Computed values

- N2 adsorbed on Al/Cu-terminated θ-CuAl2(101): detailed balance with unit sticking on rev-vdW-DF2 (remark: this method missed its lab check on binding energies) log10 of the desorption rate constant in s⁻¹ (200 °C) 12.4, log10 of the desorption rate constant in s⁻¹ (300 °C) 12.4, log10 of the desorption rate constant in s⁻¹ (400 °C) 12.3
- 2H-WSe2 (P63/mmc), Nb on W's site next to P on Se's site, 2H polytype, at the measured lattice, charge 0, Cs symmetry: HSE06 hybrid DFT mean distance from P to 2 W neighbours (for the defect's P) 2.362 Å
- reaction SiH2I2* → SiHI2* + H* on Si-terminated PtSi(011) (axes b < a < c) precovered with 3.8 CH3 per nm², 1.58 nm² cell: harmonic transition-state theory on rev-vdW-DF2 (remark: this method missed its lab check on clean surfaces' barriers; any barrier to entering the layer is left out) log10 of the reaction probability per collision from the gas (300 °C, if the layer doesn't block it) -1.6
- rhombohedral InGaZnO4 (R3m) with La substituting for 11.1% of the Ga (1.4×10²¹ dopants per cm³), crystal with Ga and Zn in separate layers, periodic array of neutral dopants, at the undoped r2SCAN lattice, no spin-orbit coupling: HSE06 on r²SCAN geometries (remark: not checked against measurements) number of free carriers per dopant in the host's bands 0.00, calculated band gap of the undoped host 2.995 eV, calculated gap between the doped cell's filled and empty bands (at the sampled k-points) 3.101 eV
- B3 aluminum antimonide, substitutional P on the Al site, charge +1, 1 unpaired electron, no free-carrier scattering, 1e20 defects/cm³: PBEsol (partly with r²SCAN force constants) + T-matrix and Boltzmann transport (remark: the same calculation in r2SCAN missed its lab check on dopants that give free carriers; the defect's scattering is probably a little low; leaves out scattering by the defect's spin or reorientation; from a small supercell, whose images affect the defect strongly) lattice thermal conductivity at 300 K (with only the defect's force-constant change) 22.4 W/(m K)
- free-standing (010)-oriented film of polar orthorhombic HfO2 (Pmn21, 6 cation layers thick), indexed on a 3.4 × 5.1 × 3.8 Å cell, with 2 H2O taken up on each face per 26 Å² cell: r²SCAN+rVV10 (remark: not checked against measurements) polar displacement in the film's middle as a share of the bulk's (along the bulk's direction) 100 %, polar displacement of the cations relative to the anions in the film's middle (in-plane magnitude) 0.313 Å, polar displacement of the cations relative to the anions in the film's middle (out-of-plane magnitude) 0.000 Å
- a bilayer of α-In2Se3-type In2S3 (fourfold side down) on α-In2Se3-type In2S3 (fourfold side up) sliding from AcBbA BcCaB to AcBbA CaAbC stacking, at +4% biaxial strain, sites lettered from the bottom, anions in capitals: r²SCAN+rVV10 (remark: not checked against measurements) 2D elastic constant C11 of one layer 66.6 N/m, 2D elastic constant C12 of one layer 25.4 N/m
- (2×1)-reconstructed Ge(100) surface with each dimer atom capped by one H, Si atom (in Cl3Si; bonded to 3 Cl, and to Ge of the surface) of the adsorbed product of the step Ge-H* + SiCl4 → Ge-SiCl3* + HCl, coverage 0.78 per nm²: r²SCAN+rVV10 (remark: the product may have lower forms) shortest bond length Si-Cl 2.05 Å, longest bond length Si-Cl 2.06 Å, bond length Si-Ge (to the surface) 2.37 Å, height above the adsorbate-free surface's top heavy atom 2.1 Å
- quartz (silicon dioxide) (P3_221, no. 154), S–B complex (S_O–B_Si), charge +2, spin 1/2, about C1 symmetry, nucleus: O with 2 Si at 1.60 to 1.65 Å, 2.97 Å from the atom with the most spin: r²SCAN on HSE06 geometries quadrupole coupling eQVzz/h of ¹⁷O -5.39 MHz, net spin on the atom (in its Voronoi cell) 0.015 electrons
- CH3OH* → CH3O* + H* on Ru(0001) at a DMBD precoverage of 1.3 nm⁻², 1.59 nm² cell, dmbd: 2,3-dimethylbutadiene: RPBE//rev-vdW-DF2 (remark: not checked against measurements) reaction energy (each species adsorbed separately) -0.52 eV
- gaseous Ga(CH3)(OH)2: ωB97X-D3(BJ) dipole moment 2.34 D
- amorphous InGaO_x (In/Ga = 1/5), O atom (neighbours Ga at 1.85 Å (which has 4 O), Ga at 1.91 Å (5 O), In at 2.10 Å (5 O); 3.71 Å from the defect) at an O vacancy holding one H (charge -1; as H on metal; the missing O was bonded to 1 In and 2 Ga; nearest metals Ga at 1.7 Å, In at 1.8 Å, Ga at 2.2 Å, Ga at 3.2 Å and Ga at 3.3 Å): HSE06 ΔSCF on r²SCAN geometries (remark: not checked against measurements; a learned potential made the glass; metals trap two of the electrons, and in HSE06 such forms are almost never as stable as charge +1; without the cell's charged background, about 0.2 eV higher per unit of positive charge) core-level O 1s binding-energy shift (relative to its element's mean in the defect-free film) -0.20 eV
- parallel-plate capacitor of wurtzite-type Zn0.67Mg0.33O(0001) with both Ta(110) plates grounded, 8 cation planes thick, ordered alloy with zigzag chains of the rarer cation, bcc Ta strained to fit the film, single domain: r²SCAN+rVV10 (remark: not checked against measurements; an interface reacted; carriers spilled into the film in r2SCAN+rVV10, so barriers and fields reflect a pinned band edge, not the interface) out-of-plane polarization in the film's middle as a share of the bulk's 100 %
- aqueous oxidation of the Si-Si bond of SiH2-SiH2 in the ring SiH2(SiH2)4 (a cluster model of amorphous silicon) by peracetic acid, 3 further explicit waters, etchant at 1 mol/L, multistep oxidation: ωB97M-V/C-PCM//B3LYP-D4 (remark: this method missed its lab check) Gibbs energy barrier at 25 °C (largest rise from the reactants or any minimum reached first) 119.2 kJ/mol, log10 of the Eyring rate per bond in s⁻¹ (25 °C, 1 mol/L of etchant) -8.1
- a-HfO2 on monolayer WS2, Hf atom (bonded to 5 O at 1.99 to 2.18 Å and 1 Hf at 3.56 Å; 2.0 Å from the defect's centre; 5.1 Å into the amorphous HfO2 from the interface) at an O vacancy (charge +1; spin moment 1 μB; 3.2 Å into the amorphous HfO2 from the interface) in a stack: HSE06 on HSE06+D3(BJ) geometries (remark: one small model of the interface) intrinsic-atomic-orbital (IAO) charge of Hf (ground state) 1.38 e
- ZrF4(100) in the β phase, reaction Zr(CH3CN)2* + 4 F* → Zr vacancy + ZrF4(CH3CN)2(g) at a top Zr atom (originally bonded to 6 F), 1.54 nm² cell: rev-vdW-DF2//r²SCAN+rVV10 (remark: not checked against measurements) desorption energy of the etch product 3.63 eV
- a free-standing (110) film of 6 cation layers cut from tetragonal (P42/nmc) Hf0.5Zr0.5O2, indexed on a 3.6 × 3.6 × 5.2 Å cell, Hf and Zr in alternate planes, with 2 × (O replaced by 2 F) on each face per 26 Å² cell: r²SCAN on r²SCAN+rVV10 geometries (remark: not checked against measurements; the bare film is only metastable; it may have no barrier to the lower form; only metastable) energy change from the bare film (per O replaced by 2 F, taking up HF and giving off H2O, negative if favorable) -2.812 eV
- C vacancy with 2 N in place of 2 Si beside it near the interface of SiO2 on the polar faces of 4H-SiC, 3.8 Å into the 4H-SiC from interface 1, the Si face, (0001), of 4H-SiC against SiO2: HSE06 hybrid DFT (remark: one site in one model) net spin moment (charge state +4) 0.00 μB
- Rh(C2H4)2Cp adsorbed on Rh(211) precovered with 7.9 NH per nm², 1.78 nm² cell: rev-vdW-DF2 (remark: this method missed its lab check on clean surfaces) formation energy (against Rh(C2H4)2Cp(g)) -0.86 eV
- In-Ga-Zn oxide (amorphous, 1:4:1 metal atomic ratio), O atom (bonded to 1 In and 3 Ga; 3.20 Å from the defect) at an O vacancy (charge +2; the missing O was bonded to 3 Ga; nearest metals Ga at 1.6 Å, Ga at 2.3 Å, Ga at 3.0 Å, Ga at 3.2 Å and Ga at 3.3 Å): r2SCAN meta-GGA (remark: such values missed their lab check; a learned potential made the glass; includes a lasting rearrangement of the glass) quadrupole coupling C_Q of ¹⁷O -3.55 MHz, field-gradient asymmetry η 0.52
- amorphous InZnO_x (In/Zn = 1/2), Zn atom (neighbours O at 1.97, 1.98 and 1.99 Å; H at 1.63 Å; nearest metal Zn at 2.85 Å; 1.63 Å from the defect) at an O vacancy holding one H (charge -1; as H on metal; the missing O was bonded to 5 Zn; nearest metals Zn at 1.8 Å, Zn at 1.9 Å, Zn at 2.1 Å, Zn at 2.2 Å and Zn at 2.3 Å): LAK on r²SCAN geometries (remark: such values missed their lab check; a learned potential made the glass; it may ionize in a larger cell; metals trap two of the electrons, and in HSE06 such forms are almost never as stable as charge +1; the sign means little, as η is near 1) quadrupole coupling C_Q of ⁶⁷Zn 15.6 MHz, field-gradient asymmetry η 0.95
- orthorhombic (Pca2_1) Hf0.5Zr0.5O2(001) ferroelectric capacitor with O-terminated RuO2(100) electrodes at zero bias, 8 cation planes thick, ordered alloy, rutile RuO2 strained to fit the film, abrupt single-domain model, polarization counted from cubic fluorite, with 1/2 O added for each outermost cation at its top interface, polarized away from the top interface: r²SCAN+rVV10 (remark: not checked against measurements; the film became distorted at an interface; the reference film became distorted at an interface; includes any change in the interface's reconstruction) energy change from the stoichiometric interface (relative to O2 at 0 K, uncorrected) 0.57 eV per O added
- vapor-phase conversion of Co(CH2CHCH2)(CO)3 to Co(CH3CH(CH3)O)(CO)3 by protonolysis with CH3CH(CH3)OH (byproduct CH3CHCH2): r²SCAN-D4//ωB97X-D3(BJ) (remark: the same calculation in ωB97M-V missed its lab check on activation energies) activation enthalpy at 298 K (from separated reactants, singlet path) 84.2 kJ/mol
- HCOOH* → HCO* + OH* on CO-precovered Ir(111) (3.9 CO/nm²), 1.03 nm² cell: harmonic transition-state theory on r²SCAN+rVV10//rev-vdW-DF2 (remark: the same calculation in rev-vdW-DF2 missed its lab check on clean surfaces' barriers) log10 of the forward rate constant in s⁻¹ (200 °C) 8.3, log10 of the forward rate constant in s⁻¹ (300 °C) 8.9, log10 of the forward rate constant in s⁻¹ (400 °C) 9.4, log10 of the backward rate constant in s⁻¹ (300 °C, per site at unit coverages) 10.5
- InAlP2 (P-4m2) with S on 1.56% of the P sites (3.4×10²⁰ cm⁻³), ordered alloy, periodic array of neutral dopants, at the undoped r2SCAN lattice, no spin-orbit coupling: LAK on r²SCAN geometries (remark: not checked against measurements) Fermi level above the conduction band edge (undoped host with as many electrons in rigid bands) 0.172 eV, density of states at the Fermi level (undoped host with as many electrons in rigid bands) 3.7e+21 per eV per cm³
- monoclinic ZrO2 (P21/c), Ga on Zr's site next to a vacancy of O, charge +2, spin 1/2, on the O site with 3 Zr at a mean 2.09 Å, about C1 symmetry, nucleus: Ga with 5 O at 1.92 to 2.03 Å, part of the defect, 1.97 Å from the atom with the most spin: DD-PBE0 on HSE06 geometries net spin on the atom (in its Voronoi cell) -0.009 electrons
- Zr_Zn-doped Zn2SnO4 (P4122) at 6.25% site fraction, 1.5×10²¹ Zr/cm³, periodic array of neutral dopants, site beside 6 O, at the undoped r2SCAN lattice, site symmetry 2, no spin-orbit coupling: r2SCAN meta-GGA (remark: not checked against measurements; another form is close in energy, and other methods may prefer it) dopant scattering potential for electrons (rms matrix element times cell volume, between states 0.81 Å⁻¹ apart and 1.69 eV from the band edge) 26 eV Å³
- the reaction SiFI3* → SiI3* + F* on Si-terminated hexagonal MoSi2(10-11): harmonic transition-state theory on rev-vdW-DF2 (remark: this method missed its lab check on barriers) log10 of the forward rate constant in s⁻¹ (200 °C) 2.2, log10 of the forward rate constant in s⁻¹ (300 °C) 4.0, log10 of the forward rate constant in s⁻¹ (400 °C) 5.3, log10 of the reaction probability per collision from the gas (300 °C) -7.7
- In-Ga-Zn oxide (amorphous, 1:2:1 metal atomic ratio), O atom (bonded to 1 In and 2 Ga; 2.31 Å from the defect) at an O vacancy holding one H (charge -1; as H on metal; the missing O was bonded to 1 In and 2 Ga; nearest metals Ga at 1.9 Å, In at 2.0 Å, Ga at 2.5 Å, Zn at 2.7 Å and In at 3.1 Å): r2SCAN meta-GGA (remark: not checked against measurements; a learned potential made the glass; metals trap two of the electrons, and in HSE06 such forms are almost never as stable as charge +1; includes a lasting rearrangement of the glass; without the cell's charged background, about 0.2 eV higher per unit of positive charge; with the core hole its sign may differ) initial-state O 1s binding-energy shift (relative to its element's mean in the defect-free film) 0.13 eV, initial-state O 1s binding-energy shift (relative to the same atom without the defect) 0.05 eV
- protolytic elimination of H2 from GeH3NH2 + NH3 to form GeH2(NH2)2 in the gas phase: transition-state theory with Eckart tunneling on PBE0-D3(BJ)//ωB97X-D3(BJ) (remark: the same calculation in ωB97M-V missed its lab check on rates) log10 of the rate constant in cm³ molecule⁻¹ s⁻¹ (100 °C, high-pressure limit) -36.7, log10 of the rate constant in cm³ molecule⁻¹ s⁻¹ (200 °C, high-pressure limit) -31.9, log10 of the rate constant in cm³ molecule⁻¹ s⁻¹ (300 °C, high-pressure limit) -28.7, log10 of the rate constant in cm³ molecule⁻¹ s⁻¹ (400 °C, high-pressure limit) -26.4
- OH-covered a-InGaZnO4 with 6.9 OH sites per nm², reaction O-H* + ZrCp(NMe2)3 → O-Zr(C5H5)(NMe2)2* + HNMe2 (first ligand exchange), 1.16 nm² cell: r²SCAN+rVV10 (remark: not checked against measurements; one patch of a glass that a learned potential made) adsorption energy before reaction (negative if bound) -2.64 eV, reaction energy (from the separated reactants to the separated products) -1.61 eV, reaction energy (from the separated reactants to the separated products, at the best site found) -2.65 eV, reaction energy (from the separated reactants to the adsorbed products, before desorption) -2.16 eV, desorption energy of the gaseous product 0.55 eV
- TiN(001)/m-ZrO2(010)/TiN(001) stack with 5.5 extra O atoms per nm², O atom (bonded to 3 Zr at 2.10 to 2.26 Å and 1 Y at 2.25 Å; bonded to the added Y; 4.5 Å into the monoclinic ZrO2(010) from the electrode's outer plane) at Y on Zr's site (2.9 Å into the monoclinic ZrO2(010) from the electrode's outer plane) in a stack: LAK ΔSCF on r²SCAN geometries (remark: atoms' shifts narrowly missed their lab check; one small model of the interface) core-level O 1s binding-energy shift (relative to the same atom without the defect) -0.12 eV